Simulation summary

According to SCAN, neutral Ti_Zr in Hf1 N3 Ti1 Zr1 (Imm2) (30-atom supercell, referenced to the pure elements) (remark: doubtful: it includes the strain energy of another functional's geometry) has a formation energy of -0.02 eV.
According to PBEsol, a neutral Cs vacancy in Cs2Rb (Fmmm) (27-atom cell, Rb-rich) has a formation energy of 0.32 eV.
At the PET-OMat-S (machine-learned potential) level, neutral Ti_Al (site 4 of 5) in Al10 Mo1 Ti1 (P312) (36-atom supercell, referenced to the pure elements) shows a formation energy of -0.42 eV.
According to LDA, neutral V_S (site 3 of 3) in ordered WS1.5Te0.5 (P3m1) (24-atom supercell, referenced to the pure elements) (remark: doubtful: it includes the strain energy of another functional's geometry) has a formation energy of 3.90 eV.
According to PBE, a neutral H vacancy in Ca2NH (P-3m1) (36-atom cell, from the pure elements) (remark: doubtful: it includes the strain energy of another functional's geometry) has a formation energy of 0.99 eV.
According to r²SCAN+D3(BJ), neutral V_Pt in Cl6 Cs2 Pt1 (Fm-3m) (36-atom supercell, referenced to the pure elements) (remark: doubtful: it includes the strain energy of another functional's geometry) has a formation energy of 5.15 eV.
According to PBEsol, neutral V_Os in Cs1 O12 Os4 Rb1 (I-4m2) (36-atom supercell, referenced to the pure elements) (remark: doubtful) has a formation energy of 3.83 eV.
According to MACE-MPA-0 (machine-learned potential), neutral Nb_Ta in Nb1 O5 Ta1 (Pmm2) (28-atom supercell, referenced to the pure elements) has a formation energy of 1.05 eV.
According to PBE, neutral V_Pt in Ge2 Pd1 Pt1 (Pmn21) (32-atom supercell, referenced to the pure elements) has a formation energy of 1.46 eV.
At the r2SCAN level, neutral V_C (site 2 of 3) in C5 Ti8 (R-3m) (26-atom simulation cell, Ti-rich chemical potentials) shows a formation energy of -0.24 eV.
At the PBE level, neutral Se_Zn in ordered Mg0.5Zn0.5Se (P3m1) (-0.8% biaxial (0001) strain, 36-atom supercell, elemental reference states) (remark: doubtful: it includes the strain energy of another functional's geometry) shows a formation energy of 3.14 eV.
At the SCAN level, neutral V_N (next to 3 Al and 1 Ga) in Al2 Ga1 N4 Sc1 (Pm) (32-atom supercell, referenced to the pure elements) (remark: doubtful: it includes the strain energy of another functional's geometry) shows a formation energy of 5.62 eV.
At the PBEsol level, neutral V_Sn in Pb1 S1 Sn1 Te1 (R3m) (28-atom supercell, referenced to the pure elements) (remark: doubtful) shows a formation energy of 0.91 eV.
At the MACE-MPA-0+D3(BJ) (machine-learned potential) level, neutral V_S (next to 2 Se) in S1 Se1 (P2) (24-atom simulation cell, Se-rich chemical potentials) (remark: doubtful: it relaxed to a cell whose proportions differ from the given one's by over 8%) shows a formation energy of 0.69 eV.
According to PET-OMat-S (machine-learned potential), neutral V_Se (next to 3 W) in Se4 Ta1 W1 (P-6m2) (24-atom supercell, referenced to the pure elements) (remark: doubtful: it includes the strain energy of another functional's geometry) has a formation energy of 3.34 eV.
According to PBE, neutral Sc_In (site 2 of 2) in Al1 In2 N5 Sc2 (Imm2) (30-atom supercell, referenced to the pure elements) (remark: doubtful: it includes the strain energy of another functional's geometry) has a formation energy of -5.06 eV.
At the PBE level, neutral Sn_Pt in Pt1 S6 Sn2 (P-3m1) (36-atom supercell, referenced to the pure elements) (remark: doubtful: it includes the strain energy of another functional's geometry) shows a formation energy of -0.06 eV.
At the SevenNet-l3i5 (machine-learned potential) level, neutral V_S (3-fold site) in a sheet of Cd2 P1 S6 Sb1 (30-atom supercell, referenced to the pure elements) shows a formation energy of -0.26 eV.
At the LDA level, neutral H_i in Cd1 S1 Se1 Zn1 (P3m1) (36-atom supercell, referenced to the pure elements) (remark: doubtful: it includes the strain energy of another functional's geometry) shows a formation energy of 1.32 eV.
At the PET-OMAD-S (machine-learned potential) level, neutral Se_Hg (next to 4 Te) in Hg2 Se1 Te2 Zn1 (Imm2) (30-atom supercell, referenced to the pure elements) shows a formation energy of 1.36 eV.
At the SCAN level, a neutral Si vacancy (next to 6 Ni, 1 Pd and 2 Ru) in Ru4PdNi3Si4 (Pm) (24-atom cell, from the pure elements) (remark: doubtful: it includes the strain energy of another functional's geometry) shows a formation energy of 3.73 eV.
At the LAK level, neutral Te_Se in Ge3 S1 Se1 Te1 (P3m1) (24-atom supercell, referenced to the pure elements) (remark: doubtful: it includes the strain energy of another functional's geometry) shows a formation energy of 0.79 eV.
According to PET-OMat-S (machine-learned potential), neutral V_Al in Al1 Sb1 (P3m1) (biaxially strained by +2.25% in the (0001) plane, supercell of 36 atoms, antimony-rich) has a formation energy of 2.25 eV.
At the PBE level, neutral Ta_Sn in S6 Sn1 Ta3 (P63/mcm) (40-atom supercell, referenced to the pure elements) shows a formation energy of -0.10 eV.
At the PBEsol level, a neutral Zn interstitial in Zn4TeSe2S (P-42m) (32-atom cell, from the pure elements) shows a formation energy of 2.78 eV.
At the LAK level, neutral H_i in In1 Te5 Tl1 (I-4) (28-atom supercell, referenced to the pure elements) (remark: doubtful: it includes the strain energy of another functional's geometry) shows a formation energy of 0.93 eV.
According to PBE+D3(BJ), neutral Ge_Si (site 2 of 2) in ordered Ge0.25Si0.75O2 (C2/m) (36-atom supercell, referenced to the pure elements) (remark: doubtful: it includes the strain energy of another functional's geometry) has a formation energy of 3.42 eV.
At the PBEsol level, a neutral Ta vacancy (site 1 of 2) in TaMoN2 (P3m1) (32-atom cell, from the pure elements) (remark: doubtful: it includes the strain energy of another functional's geometry) shows a formation energy of 4.03 eV.
At the vdW-DF-cx level, neutral V_F in F6 Ge1 K2 (P-3) (27-atom supercell, referenced to the pure elements) (remark: doubtful: it includes the strain energy of another functional's geometry) shows a formation energy of 4.84 eV.
At the r2SCAN level, neutral O_i in Al3 C3 Sc1 (P63/mmc) (42-atom supercell, referenced to the pure elements) (remark: doubtful: it includes the strain energy of another functional's geometry) shows a formation energy of 0.92 eV.
At the LAK level, neutral V_C (next to 3 Si and 1 Sn) in C2 Ge1 Si2 Sn1 (Cm) (36-atom supercell, referenced to the pure elements) (remark: doubtful: it includes the strain energy of another functional's geometry) shows a formation energy of 1.93 eV.
At the PET-MAD-S 1.6 (machine-learned potential) level, neutral V_Al in Al2 Cu1 Rh1 (P4/mmm) (32-atom supercell, referenced to the pure elements) shows a formation energy of 1.66 eV.